DFT results

A defect pair of a W dopant on a Hf site and a Hf monovacancy in ordered Hf₀.₅Zr₀.₅O₂ in Pc (polar orthorhombic phase, Hf and Zr in alternate (001) planes, charge -3, spin 1/2, about C1 symmetry, nucleus: Zr with 7 O at 1.94 to 2.46 Å, 3.87 Å from the atom with the most spin) was studied in PBEsol on HSE06 geometries (remark: hardly checked against measurements for such a metal; the isotropic part is numerically unsure by about 3 MHz; the isotropic part lacks core polarization), where its isotropic component of the ⁹¹Zr hyperfine tensor equals -6.71 MHz.

A Pd dopant on a Zr site in monoclinic ZrO₂ in P2₁/c (charge +2, spin 1, about C1 symmetry, nucleus: Zr with 7 O at 2.03 to 2.33 Å, 2.33 Å from the atom with the most spin) was studied in DD-PBE0 on HSE06 geometries (remark: hardly checked against measurements for such a metal; a lower, rearranged state exists; the isotropic part is numerically unsure by about 3 MHz; the isotropic part lacks core polarization), where its isotropic component of the ⁹¹Zr hyperfine tensor equals 8.19 MHz.

Within PBEsol on HSE06 geometries, Al on Si's site next to Al on Si's site in ZrSiO4 in I41/amd (charge -1, spin 1/2, about Cs symmetry, nucleus: Zr with 8 O at 2.08 to 2.32 Å, 2.22 Å from the atom with the most spin) (remark: this charge is never the stable one; the isotropic part is numerically unsure by about 3 MHz; the isotropic part lacks core polarization) is found to have an isotropic component of the ⁹¹Zr hyperfine tensor of 5.92 MHz.

Within DD-PBE0 on HSE06 geometries, a defect pair of a C dopant on a Si site and a Zr dopant on a Si site in low quartz (SiO₂) (charge +1, spin 1/2, about C1 symmetry, nucleus: Zr with 4 O at 1.90 to 2.07 Å, part of the defect, 2.98 Å from the atom with the most spin) (remark: the isotropic part is numerically unsure by about 3 MHz; the isotropic part lacks core polarization) is found to have an isotropic component of the ⁹¹Zr hyperfine tensor of 0.65 MHz.

A defect pair of a Ge dopant on an Al site and a Zr dopant on an Al site in w-AlN (charge +1, spin 1/2, about Cs symmetry, nucleus: Zr with 5 N at 2.04 to 2.71 Å, part of the defect and with the most spin) was studied in PBEsol on HSE06 geometries (remark: hardly checked against measurements for such a metal; this charge is never the stable one; much of the isotropic part may be the PAW potential's error; the isotropic part is numerically unsure by about 3 MHz; the orbital term is left out, and may be large; the isotropic part lacks core polarization), where its isotropic component of the ⁹¹Zr hyperfine tensor equals 44.5 MHz.

Within r2SCAN on HSE06 geometries, a defect pair of an Y dopant on a Hf site and a Zr dopant on a Hf site in monoclinic HfO₂ in P2₁/c (charge +1, spin 1, about C1 symmetry, nucleus: Zr with 7 O at 2.00 to 2.27 Å, part of the defect, 3.65 Å from the atom with the most spin) (remark: the isotropic part is numerically unsure by about 3 MHz; the isotropic part lacks core polarization; in a test radical the isotropic part was over 25% off the all-electron value) is found to have an isotropic component of the ⁹¹Zr hyperfine tensor of 0.40 MHz.